First-principles data

Task: estimate the r2SCAN+D3(BJ) result for VWMo2S6Se2 in P1.
Answer: energy of formation -0.96 eV/atom

Q: What does GGA-PBEsol give for CsGaH2 in Cmcm?
A: The volume is 21.5 Å³/atom.

Q: What does GGA-PBEsol give for ordered W0.375Mo0.625 in P4mm (remark: without LO-TO splitting)?
A: The top optical phonon is 250 cm-1.

Q: What does HSE give for ZrHfGe2O8 in Immm (at 5 GPa)?
A: The calculated smallest direct gap is 3.350 eV.

Task: estimate the r2SCAN+D4 result for SbAsN6 in R3 (under uniaxial strain of +1.5% in the [11-20] direction).
Answer: lowest optical phonon at the zone centre (negative if imaginary) 131.5 cm⁻¹

Task: estimate the HSE result for VNiSi in P63/mmc.
Answer: energy of formation -0.53 eV/atom

Q: What does GGA-PBEsol give for ordered Sn0.5Ge2.5N4 in Pm?
A: The transverse speed of sound in a polycrystal is 3.463 km/s and the elastic Debye temperature is 489.8 K.

Q: What does WC give for Ca3Mn2O5 in Immm?
A: The net moment is 0.67 μB/atom.

Q: What does G0W0+BSE give for HfO2 in Pca21 (-4.5% strain along the [001] axis, no transverse cell relaxation)?
A: The refractive index at 589 nm with excitons is 2.247.
Measurements on unstrained HfO2 (phase not stated) find a refractive index of 1.95 (infrared).

Q: What does HSE give for Zr4GaC2S in P-6m2?
A: The density of states within about 0.2 eV of the Fermi level is 0.196 states/eV per atom.

Q: What does HSE give for PbHgZn2S4 in R3m (lattice parameters set to CdHgZn2S4 values)?
A: The mean distance to the nearest neighbour is 2.381 Å and the mean distance from the Pb site to its 4 nearest neighbours is 2.741 Å.

Task: estimate the MACE-MPA-0 (machine-learned potential) result for TlCdInI6 in P312.
Answer: elastic constant C44 3.63 GPa, highest zone-centre vibration of the computed cell 124.8 cm⁻¹, Poisson's ratio (Hill average) 0.359, longitudinal speed of sound in a polycrystal 1.679 km/s, transverse speed of sound in a polycrystal 0.787 km/s and elastic Debye temperature 74.11 K

Q: What does HSE give for YIrAl2 in Cmcm?
A: The density of states within about 0.2 eV of the Fermi level is 0.487 states/eV per atom.

Q: What does PET-OMAD-S (machine-learned potential) give for ordered PbSe0.75S0.25 in Pm-3m?
A: The energy of mixing from PbSe and PbS in the Fm-3m structure is 8.087 meV/atom.

Q: What does r²SCAN give for SrPtP in P-6m2 (remark: without LO-TO splitting)?
A: The top optical phonon is 302 cm-1.

Task: estimate the GGA-PBEsol result for BeAg2I4 in I-42m.
Answer: mean electron mass 0.23 m_e

Task: estimate the GGA-PBEsol result for W3NbC2Si2 in P3m1.
Answer: calculated band gap 0.00 eV

Task: estimate the r2SCAN+D3(BJ) result for Cu2GeCl6 in R-3.
Answer: mean electron mass 0.39 m_e

Q: What does LDA give for MgHgZnS3 in P3m1?
A: The energy of formation is -0.87 eV/atom.

Task: estimate the LDA result for zinc-blende HgTe ((001) in-plane biaxial strain of -4.5%, no out-of-plane cell relaxation).
Answer: lowest optical phonon at the zone centre (negative if imaginary) 139.5 cm⁻¹

Q: What does LDA give for Sr3CaAu2Sb2 in P-4m2?
A: The hole mass (harmonic mean over directions) is 0.086 m_e, the highest zone-centre vibration of the computed cell is 184.7 cm⁻¹ and the energy of mixing from Sr2AuSb and Ca2AuSb in the Fm-3m structure is 10.04 meV/atom.

Q: What does GGA-PBEsol give for Rb2AuH in R-3m?
A: The elastic Debye temperature is 113.5 K.

Q: What does MS-B86bl give for Hf3WO8 in Immm (lattice parameters set to Ir3WO8 values)?
A: The calculated band gap is 0.00 eV.

Q: What does rigid-ion Morse (force field) give for ordered Ge0.5Si0.5O2 in I41md (under uniaxial strain of -1% in the [110] direction)?
A: The volume is 8.9 Å³/atom.